DFT results

[r²SCAN] Hg2Zn3SeTe4 in Cm, S substituting for Te (site 3 of 4), 1 in 12: cell parameter a = 7.547 Å, lattice parameter b = 4.358 Å, cell parameter along the c axis = 18.02 Å, average distance from the dopant site to its 4 nearest neighbors = 2.463 Å, lattice volume change on a per-atom basis = -2.210 %